First-principles data

LDA run on Zn3Al (R-3m), (11-20) face, 8.4 Å film (remark: doubtful: it includes the strain energy of another functional's geometry) finished: specific surface energy = 1.38 J/m2
HSE06 run on half-Heusler HfPtPb (F-43m), (110) surface, 6.8 Å film (remark: doubtful: it includes the strain energy of another functional's geometry) finished: specific surface energy = 1.71 J/m2
PBEsol run on MgHg4STe4 (Imm2), neutral S on the Te site (S_Te) (site 1 of 4), 50-atom cell, from the pure elements finished: formation enthalpy = 0.03 eV
HSE06 run on FePt2Au, film, in (11-20) orientation,, about 8 Å thick, with Ag for the outermost Au finished: work function = 4.49 eV
PBEsol run on K2TlPO4 (Imm2), (100) surface, 11.3 Å film finished: electron affinity (EA) = 1.33 eV
MACE-MPA-0 (machine-learned potential) run on Sn2Ge3Se2Te3 (R3m) finished: K0 = 26 GPa
Stillinger-Weber (force field) run on HgZn2Se2Te (P3m1) finished: minimum optical phonon frequency ω_min at the Γ point (imaginary modes negative) = 40.76 cm-1
PET-OMat-S (machine-learned potential) run on CrIr3 (Pmmn), neutral Ir vacancy defect (Vac_Ir) (site 2 of 2), 32-atom cell, Cr-rich finished: formation enthalpy = 2.21 eV
BEEF-vdW run on La6In2CO (Fm-3m), P at the C position (P_C), 1 in 4 finished: density of electronic states g(E) within roughly 0.4 eV on either side of the Fermi level = 0.665 states/eV per atom
LDA run on NaBaAgSnSe4 (I-4), Pb substituting for Na, 1 in 4 (remark: doubtful: it includes the strain energy of another functional's geometry) finished: ΔE_sub = 2.12 eV
HSE06 run on HgMnF6 (R-3), neutral F vacancy defect (Vac_F), 32-atom cell finished: calculated maximum bandgap in the neighbourhood of the Fermi energy = 3.008 eV, calculated ε(lowest unoccupied) − ε(highest occupied) = 3.008 eV, net μ_spin per cell = 13 μB, largest on-site spin moment = 3.719 μB
PBEsol run on Au2SnBi2 (P21/m), (010) face, 4.3 Å film finished: density of electronic states g(E) within roughly 0.2 eV on either side of the Fermi level = 0.243 states/eV per atom